DFT results

Formula, Symmetry, System, Method, Remark, Result
gaseous Mo(CO)4(PF3), -, name: tetracarbonyl(trifluorophosphine)molybdenum, binary-encounter-Bethe (BEB) theory on Hartree-Fock orbitals with an ωB97M-V threshold, not checked against measurements; Hartree-Fock's electronic state may differ from DFT's, total electron impact ionisation cross-section at 70 eV 19.2 Å²; total electron impact ionisation cross-section at 100 eV 19.9 Å²; total electron impact ionisation cross-section at 200 eV 17.3 Å²; total electron impact ionisation cross-section at 500 eV 10.9 Å²; total electron impact ionisation cross-section at 1000 eV 6.84 Å²
Ir, "Fm-3m, no. 225", "freestanding (110) thin film (t = 0.68 nm), 5 atomic layers, with 9.5 H atoms/nm² adsorbed in an ordered layer on the top face, 300 K, current along [1-10]", PBEsol + non-self-consistent spin-orbit coupling on rescaled r²SCAN geometries, not checked against measurements; functionals differ widely on its moments, conductance per unit width in the ballistic limit (Fermi energy shifted by -0.2 eV) 10.8 G₀/nm; conductance per unit width in the ballistic limit (Fermi energy shifted by -0.1 eV) 12.0 G₀/nm; conductance per unit width in the ballistic limit (Fermi energy shifted by +0.1 eV) 12.7 G₀/nm; conductance per unit width in the ballistic limit (Fermi energy shifted by +0.2 eV) 12.9 G₀/nm
aqueous cleavage of the Si-N bond of Si(OPO(OH)2)(OH)2-NHSiH3 (a cluster model of nitride in phosphoric acid) by HF with H3O⁺, -, "3 further explicit waters, etchant at 1 mol/L, its parts already together, associative path", ωB97M-V/SMD//B3LYP-D4, this method missed its lab check, "ΔG of the reactant complex vs. separated reactants (25 °C) 1.3 kJ mol⁻¹; relative Gibbs energy of TS1 (Si-F bond forming and H transfer, 25 °C, separated reactants taken as zero) 3.0 kJ mol⁻¹; ΔGIM relative to the sum of the isolated reactants (adduct intermediate, T = 25 °C) -44.8 kJ mol⁻¹; ΔG_TS2 relative to the free reactants (Si-N breaking, T = 25 °C) -29.0 kJ mol⁻¹; ΔG(separated reactants → product complex) at 25 °C -88.6 kJ mol⁻¹"
Mo(C2H5)Br3 on the (110) surface of molybdenum, -, -, rev-vdW-DF2, "this method missed its lab check; some starts fell apart, so it may be short-lived", "energy of formation from Mo(s), HBr(g), CH4(g) and H2(g) -4.44 eV"
gas-phase dissociation ZnH(tBu) → ZnH + tBu, -, -, B2GP-PLYP-D3(BJ)//ωB97X-D3(BJ), not checked against measurements, dissociation energy at 0 K 2.53 eV
isolated neutral Mg–Hf atom pair, -, "lowest electronic state found, spin-unrestricted", scalar-relativistic r²SCAN, -, ⟨S²⟩ value at R = 0.6 Å 2.01; ⟨S²⟩ value at R = 0.7 Å 0.00; ⟨S²⟩ value at R = 0.8 Å 0.00; ⟨S²⟩ value at R = 0.9 Å 0.00; ⟨S²⟩ value at R = 1 Å 6.08; ⟨S²⟩ value at R = 1.1 Å 6.13
elementary step CH2N* + * → CH2* + N* on W(110), -, -, r²SCAN+rVV10//rev-vdW-DF2, the same calculation in rev-vdW-DF2 missed its lab check, activation energy from the adsorbed reactant 0.87 eV
gas-phase reaction TaF5 + SiH4 → TaHF4 + SiH3F, -, -, CCSD(T)//PBE0-D3(BJ), not checked against measurements, "ΔH‡ (298 K), one step, relative to separated reactants 72.9 kJ mol⁻¹"
non-crystalline In–Ga–Zn oxide with [In]:[Ga]:[Zn] = 3:1:2, -, "O atom (bonded to 1 Ga and 3 Zn at 1.92 to 2.02 Å), defect-free, quenched sample 3", DFT-r2SCAN, such values missed their lab check; a learned potential made the glass, ¹⁷O quadrupole coupling C_Q (eQV_zz/h) 0.74 MHz; electric field gradient asymmetry parameter 0.39
reaction RhCp(CO)2* + O* → Rh(cyclo[CCHCHCHCH])(CO)2* + OH* on Rh(211), -, -, harmonic transition-state theory on r²SCAN+rVV10//rev-vdW-DF2, "the same calculation in rev-vdW-DF2 missed its lab check on barriers; a bond is so stretched that an adsorbate may be little more than its pieces; the barrier may be far too high, as the path may not begin at the reactant's lowest pose; the slab's lower magnetic state isn't used", "log₁₀(k1/s⁻¹), forward step, per site with θ = 1 for each adsorbed reactant, T = 200 °C -1.5; log₁₀(k1/s⁻¹), forward step, per site with θ = 1 for each adsorbed reactant, T = 300 °C 1.1; log₁₀(k1/s⁻¹), forward step, per site with θ = 1 for each adsorbed reactant, T = 400 °C 2.9"
Pb-substituted Ruddlesden-Popper Sr2TiO4 (2 Pb on Sr sites per 4 f.u.), -, "lowest arrangement found, stress-free, space group P-1, the ideal Ruddlesden-Popper cell's axes a ≤ b, single domain at 0 K and fixed strain", r²SCAN+rVV10 with PBEsol's Born charges and ε∞, this method missed its lab check, large-signal permittivity along a over ±1 MV/cm 75.5; induced polarization along the a axis at E = 1 MV/cm 6.60 μC/cm²; dielectric energy density under a field of 1 MV/cm applied along a 3.21 J/cm³
"one Au atom on free-standing monolayer 1H-MoS2 with one S vacancy in the upper face, at 6% biaxial tension", -, where it lands from below, r²SCAN+rVV10, -, QTAIM charge of Au 0.06 e; Au magnetic moment (Hirshfeld) 0.03 μB; net spin magnetization 1 μB; shortest Au–S distance d_min 2.25 Å
2H-WS2, "P63/mmc, no. 194", B at an interstitial site (B_i), r²SCAN+rVV10 with HSE06 band edges, a lower state may be missing; a further charge may be stable, "maximum stable charge state, q_max 1 e; lower limit of the stable charge states -1 e"
"fluorinated α-Al2O3(0001), with 15.3 F per nm²", -, "reaction Al* + 3 F* + Hdmae(g) → Al vacancy + AlF2(dmae)(g) + HF(g) (dmae = 2-dimethylaminoethoxide) at a top Al atom (originally bonded to 3 O and 3 F), 1.37 nm² cell", r²SCAN+rVV10, this method missed its lab check on which materials etch, overall energy of reaction per atom etched 3.95 eV
MeC(NMe)2 adsorbed on the Al/Ni-terminated NiAl(110) surface, -, "1.64 nm² cell, Me-amd: N,N'-dimethylacetamidinate", optB88-vdW//rev-vdW-DF2, "not checked against measurements; a forced packing, past saturation", "average formation energy ΔE_form per adsorbed species at 4.3 adsorbates/nm², with gaseous CH4, NH3 and H2 as references 3.80 eV"
Σ5 (201) twin boundary in B20 CoSi, -, -, PBEsol + Landauer transport, "the same calculation in r2SCAN missed its lab check on pure metals' clean boundaries; sensitive to the cell, as the crystal has few channels; its magnetic state is unsure", spin-up RA product 74.0 fΩ m²; spin-down channel area-specific resistance 74.0 fΩ m²